Calculated properties

1. InGaZnO₄ quenched into the amorphous state at 3 K ps⁻¹, O vacancy (charge +1; the missing O was bonded to 1 In, 1 Ga and 1 Zn; nearest metals Ga at 1.6 Å, Zn at 1.8 Å, In at 2.0 Å, Zn at 3.4 Å and In at 3.4 Å): r²SCAN (remark: not checked against measurements; a learned potential made the glass; this form is never the stable one in HSE06) standard deviation of the whole ESR pattern from In, Ga and H hyperfine splittings 245.2 mT, standard deviation of the whole ESR pattern from In, Ga and H hyperfine splittings (without the nucleus that adds most) 31.8 mT, participation ratio of the spin (as a share of a cell of about 170 atoms) 0.060